Within HSE06 hybrid DFT, C on Al's site next to a vacancy of Al in alpha-Al2O3 (R-3c) (charge 0, spin 1, about C1 symmetry, nucleus: O with 3 Al at 1.87 to 1.94 Å, 9.36 Å from the atom with the most spin) (remark: the ground state is unsure) is found to have an isotropic part of the ¹⁷O hyperfine tensor of -25.6 MHz, an anisotropic part b of the ¹⁷O hyperfine interaction (A∥ = a_iso + 2b) of -60.9 MHz, a ¹⁷O NQCC of -13.1 MHz, an EFG asymmetry (V_xx − V_yy)/V_zz of 0.19, a N↑ − N↓ in the atom's Voronoi cell of 0.784 electrons and a spin-up minus spin-down s occupation in the atom's PAW sphere of 0.012 electrons.

Within HSE06 hybrid DFT, the chlorine-lanthanum pair (Cl_{O}–La_{Zr}) in monoclinic zirconium oxide (charge +1, spin 1/2, on the O site with 3 Zr at a mean 2.09 Å, about C1 symmetry, nucleus: O with 4 Zr at 2.17 to 2.28 Å, 2.8 Å from the atom with the most spin) (remark: this charge is never the stable one) is found to have an isotropic part of the ¹⁷O hyperfine tensor of -5.24 MHz, an anisotropic part b of the ¹⁷O hyperfine interaction (A∥ = a_iso + 2b) of -4.21 MHz, a ¹⁷O NQCC of -0.94 MHz, an EFG asymmetry (V_xx − V_yy)/V_zz of 0.39, a N↑ − N↓ in the atom's Voronoi cell of 0.022 electrons and a spin-up minus spin-down s occupation in the atom's PAW sphere of 0.001 electrons.

The strontium-strontium pair (Sr_{Hf}–Sr_{Hf}) in ordered Hf0.5Zr0.5O2 (Pc) (polar orthorhombic phase, Hf and Zr in alternate (001) planes, charge -1, spin 1/2, about C1 symmetry, nucleus: O with 1 O at 2.06 Å, 1 Hf at 2.11 Å, 1 Zr at 2.11 Å and 1 Sr at 2.28 Å, with the most spin) was studied in r2SCAN on HSE06 geometries (remark: this charge is never the stable one; in a test radical the isotropic part was over 25% off the all-electron value), where its isotropic part of the ¹⁷O hyperfine tensor equals -91.2 MHz and its anisotropic part b of the ¹⁷O hyperfine interaction (A∥ = a_iso + 2b) equals -89.8 MHz.

Within r2SCAN on HSE06 geometries, the arsenic-sulfur pair (As_{Si}–S_{O}) in α-quartz silicon(IV) oxide (P3_221) (charge 0, spin 1/2, about C1 symmetry, nucleus: O with 1 Si at 1.62 Å and 1 As at 1.75 Å, 3.03 Å from the atom with the most spin) (remark: in a test radical the isotropic part was over 25% off the all-electron value) is found to have an isotropic part of the ¹⁷O hyperfine tensor of -19.8 MHz and an anisotropic part b of the ¹⁷O hyperfine interaction (A∥ = a_iso + 2b) of -2.45 MHz.

Within HSE06 hybrid DFT, the fluorine-silicon pair (F_{O}–Si_{Hf}) in hafnium dioxide (Pca2_1) (charge 0, spin 1/2, on the O site with 3 Hf at a mean 2.10 Å, about C1 symmetry, nucleus: O with 1 Si at 1.69 Å and 2 Hf at 2.17 to 2.34 Å, 1.69 Å from the atom with the most spin) (remark: this charge is never the stable one; the electron may be partly the host's own) is found to have an isotropic part of the ¹⁷O hyperfine tensor of -80.3 MHz, an anisotropic part b of the ¹⁷O hyperfine interaction (A∥ = a_iso + 2b) of -11.1 MHz, a ¹⁷O NQCC of -3.92 MHz, an EFG asymmetry (V_xx − V_yy)/V_zz of 0.80, a N↑ − N↓ in the atom's Voronoi cell of 0.071 electrons and a spin-up minus spin-down s occupation in the atom's PAW sphere of 0.009 electrons.